Simulation summary

With r²SCAN+rVV10, we obtain for the etch step (*O)3SiF + Cl2(g) → (*O)2SiClF + *OCl (Cl2 breaking the Si-O back bond) on α-SiO2 (quartz) (10-10) with 7.6 vicinal Si–OH per nm² (periodic slab with a lateral area of 1.31 nm²) (remark: this method missed its lab check on barriers; a lower path may exist; the reference surface relaxed to a lower form) a barrier height ΔE‡ above the adsorbed pre-reaction complex of 3.73 eV, an E(TS) − E(separated reactants) of 3.36 eV, a back-reaction barrier of 1.03 eV and a ΔE‡_overall (maximum of Ej − Ei with state j after state i) of 3.73 eV. Calculations on the etch step (*Ge)SiHCl2 + HCl(g) → *GeH + SiHCl3(g) (HCl breaking the last Si-Ge back bond) on Ge(111), with one H on each top Ge atom (1.25 nm² cell) with rev-vdW-DF2//r²SCAN+rVV10 (remark: r2SCAN+rVV10 missed its lab check on barriers) yield a barrier height ΔE‡ above the adsorbed pre-reaction complex of 1.41 eV, an E(TS) − E(separated reactants) of 1.20 eV, a backward barrier from the surface-bound products of 1.83 eV and an overall Ea (max. rise from any state to a later one, incl. desorption) of 1.41 eV. With ωB97M-V//r²SCAN+rVV10, we obtain for the reaction Ga(CH3)2* → GaCH3* + CH3* (decomposition of an adsorbed fragment; the group's CH3 moves to a surface In atom that is bonded to its site, and its Ga atom bonds to a surface P atom that is two bonds from its site) at two bonded surface atoms (In-CH3 and P-Ga(CH3)2) on otherwise clean InP(110) (1.47 nm² cell) (remark: r2SCAN+rVV10 missed its lab check on barriers) a forward activation energy of 0.92 eV and a reverse barrier height Eb,rev of 0.46 eV. With rev-vdW-DF2//r²SCAN+rVV10, we obtain for the etch step (*N)2(*NH)SiF + HF(g) → (*N)(*NH)SiF2 + *NH (HF breaking the Si-N back bond (to *N)) on a-Si3N4 (4.3 F nm⁻², 4.3 NH nm⁻²) (fourfold-coordinated Si, initially 1.59 Å from F and 1.69/1.80/1.84 Å from its N neighbors, 1.80 Å bond dissociates, 1.16 nm² simulation cell) (remark: r2SCAN+rVV10 missed its lab check on barriers; its edge-sharing tetrahedra may be unusually reactive; one patch of a glass that a learned potential made; one site of one small amorphous model; the surface is metastable, as it has a lower form) a barrier height ΔE‡ above the adsorbed pre-reaction complex of 1.16 eV and an E(TS) − E(separated reactants) of 0.69 eV. Calculations on the etch step (*Ge)2GeH2 → the surface without it + GeH2(g) (GeH2 leaving; once the site has reacted with 1 H2) on (2×1)-reconstructed Si0.5Ge0.5(100) surface with each dimer atom terminated by one hydrogen atom (periodic slab with a lateral area of 1.22 nm²) with HSE06-D3(BJ)//r²SCAN+rVV10 with a ωB97M-V cluster correction (remark: r2SCAN+rVV10 missed its lab check on barriers; no saddle was found; one random arrangement of the alloy) yield a reaction barrier height of 4.15 eV. Calculations on the reaction Si-H* + Cu(acac)2 → Si-Cu(acac)* + Hacac (ligand exchange on a hydrogen-ended surface) on Si(100)-(2×1)-H with singly H-terminated dimer atoms (1.18 nm² slab cell) with RPBE//r²SCAN+rVV10 (remark: not checked against measurements; crowded by its periodic images) yield a ΔE‡ (from the adsorbed state) of 1.40 eV, an apparent activation energy (TS relative to the separated reactants) of 1.86 eV, a backward barrier from the adsorbed products of 1.19 eV and an effective energy barrier including the desorption step (largest climb from any state to any later state) of 1.86 eV. Calculations on the reaction SiH2Cl* + H* → SiH2* + HCl(g) (elimination from an adsorbed fragment; the group's Cl leaves with the other site's H, and its Si atom bonds to that site) at an atom of a step's edge and a top atom bonded to it (Si-SiH2Cl and C-H) on otherwise hydrogen-covered (000-1) face of 4H-SiC with bilayer steps (2.62 nm² slab cell) with ωB97M-V//r²SCAN+rVV10 with a CCSD(T) cluster correction (remark: not checked against measurements) yield a forward activation energy of 3.09 eV, a backward barrier from the adsorbed products of 0.29 eV and an effective energy barrier including the desorption step (largest climb from any state to any later state) of 3.09 eV. With RPBE//r²SCAN+rVV10, we obtain for the reaction SiH3(NSi2H6) → SiH3* + NSi2H6* (dissociative adsorption) on clean monoclinic HfO2(-111) (periodic cell with a 1.31 nm² cross section) (remark: r2SCAN+rVV10 missed its lab check on barriers; a higher saddle may lie on the way) an intrinsic activation energy (adsorbed state to transition state) of 0.10 eV, a ΔE‡ relative to separated reactants of 0.36 eV, an energy barrier in the reverse direction of 0.73 eV and a largest energy rise from any state to any later state along the reaction coordinate of 0.36 eV. With RPBE//r²SCAN+rVV10, we obtain for the reaction O-H* + Ti(OiPr)4 → O-Ti(OiPr)3* + iPrOH (first ligand exchange) on bixbyite In2O3(111) ALD starting surface with 3.4 bridging hydroxyls (OH) per nm² (1.78 nm² slab cell) (remark: r2SCAN+rVV10 missed its lab check on barriers; a more strongly bound state lies off this path) a ΔE‡ (from the adsorbed state) of 0.30 eV. With r²SCAN+rVV10, we obtain for the reaction Ga-O + NH3 → Ga-NH2 + H-O of one molecule with one Ga-O bond in amorphous InGaZnO4 (at one 1.84 Å bond picked as typical, with the attacked Ga bonded to 4 O, and the leaving O to 2 Ga and 1 Zn at angles of 115° and 122° to the bond) (remark: barely checked against measurements; a learned potential made the glass; other bonds change too; probably about 0.2 eV too low, to judge by coupled cluster on molecules; the search is unsure in glasses with a metal; includes the molecule's move from another atom, where it may react more easily; the attacked bond doesn't fully break) a barrier height from the molecule's lowest-energy configuration adjacent to the bond of 0.95 eV.